Calculated properties

amorphous HfO2 with 6.7 OH/nm², reaction SiMe2(nOct)(NMe2) → SiMe2(nOct)* + NMe2* (SiMe2(nOct)(NMe2) = (dimethylamino)dimethyl(octyl)silane), A = 2.39 nm² per cell | r2SCAN+rVV10 (remark: one patch of a glass that a learned potential made) | Bader charge of the reacting Hf atom at the transition state: 2.69 e | Bader charge of the reacting O atom at the transition state: -1.48 e | Bader charge of the reacting Si atom at the transition state: 2.95 e | Bader charge of the reacting N atom at the transition state: -1.24 e